First-principles data

Formula	Space group	Case	Functional	Remark	Result
V5Nd4Si4O22	P-1	-	r²SCAN+U	-	crystallographic density D_x 5.28 g/cm^3; energy relative to the most stable decomposition products -3 meV/atom
Ru3NpY2	P4/mmm	-	r²SCAN	the magnetic order is undecided	total magnetic moment per atom 0.00 μ_B/atom
Sr24Sb7B8O24P	P-3m1	-	r²SCAN	-	crystallographic density D_x 4.29 g/cm^3; energy relative to the most stable decomposition products 2 meV/atom; atomization energy per atom 5.43 eV atom⁻¹
SnCdTl2Te4	I-42m	-	HSE	-	total magnetic moment per atom 0.00 μ_B/atom
Ho2SiI2	R-3m	-	r²SCAN+D4	-	E_f -1.33 eV atom⁻¹
LaSb2 (101) surface	Cmce	-	r²SCAN+rVV10	-	surface formation energy 0.79 J/m²
6R-CaGe2	-	-	r²SCAN+rVV10	-	total magnetic moment per atom 0.00 μ_B/atom
Sr3Ga2O6	P21	-	r²SCAN	-	atomic volume 16.2 Å³/atom
RbNbSBr4	C2	-	r²SCAN	-	crystallographic density D_x 3.82 g/cm^3; energy relative to the most stable decomposition products 17 meV/atom; atomization energy per atom 3.54 eV atom⁻¹
RuH (111) surface	Fm-3m	-	r²SCAN	-	surface formation energy 1.77 J/m²
SnAg2BaS4	I222	elements: Ag and Sn	r²SCAN	-	lowest E_f(Ag_Sn + Sn_Ag) 2.23 eV
AlCuMg	Imma	-	r²SCAN	-	minimum site-exchange energy of two unlike atoms 0.22 eV
Ni2NbB2	C2/m	-	r²SCAN	-	total magnetic moment per atom 0.00 μ_B/atom
Zr3Hf4N8	C2/m	-	r²SCAN	-	crystallographic density D_x 9.83 g/cm^3; energy relative to the most stable decomposition products 31 meV/atom; atomization energy per atom 7.30 eV atom⁻¹; electronic DOS g(E_F) 0.21 per eV per atom
Co12Sr18O35	P1	-	r²SCAN	-	shear modulus G 39 GPa; Young's modulus of elasticity 104 GPa
Na3BN2	P2_1/c	-	r²SCAN	-	E_f -0.65 eV atom⁻¹